Simulation summary

At the a dielectric-dependent hybrid + spin-orbit coupling level, the Sr0.5Ca0.5Zr0.75Ge0.25O3–BaTiO3 heterointerface on a (001) Sr0.5Ca0.5Zr0.75Ge0.25O3 substrate (remark: this method failed a lab check: barrier for electrons) shows an Ec(BaTiO3) - Ec(Sr0.5Ca0.5Zr0.75Ge0.25O3) of -2.290 eV.
According to r²SCAN, a largely disordered Hf3Rh/amorphous ZrO2 stack, with 7 interfacial O atoms per nm² (remark: a learned potential made the glass) has a vacuum WF of the gate electrode with the dielectric removed of 4.091 eV.
According to r2SCAN+rVV10 with HSE06 band edges, a P63/mmc InSe (0001)/Pmc21 AlGaN2 (010) [wurtzite (10-10)] heterostructure has an Ev(InSe) - Ev(AlGaN2) of 0.82 eV and an Ec(InSe) - Ec(AlGaN2) of -2.45 eV.
At the r2SCAN+rVV10 level, a film of I4/mcm W5Si3 (100) on Ia-3 Sc2O3 (100) shows a closest atomic contact across the interface of 1.91 Å and an interface dipole of 2.46 eV.
According to r2SCAN with HSE06 band edges, a crystalline HfZr/amorphous Al2O3 stack, with 7 interfacial O atoms per nm² (remark: a learned potential made the glass; doubtful) has a Schottky barrier to the valence band of 4.73 eV.
According to r2SCAN+rVV10, P21/m MoTe2(001) on P63/mmc Nb4AlC3(0001) has a W_sep of 1.95 J/m2, a closest atomic contact across the interface of 2.71 Å and a contact potential difference of 0.14 eV.
At the r2SCAN+rVV10 with HSE06 band edges level, I-4 ZnAl2Te4(100) on F-43m InP(100) shows an Ev(ZnAl2Te4) - Ev(InP) of -0.24 eV and an Ec(ZnAl2Te4) - Ec(InP) of 0.58 eV.
At the r2SCAN+rVV10 level, a film of Immm V3B4 (001) on P-42m AgIn5Se8 (001) (remark: this method failed a lab check: work of separation) shows a W_sep of 2.46 J/m2.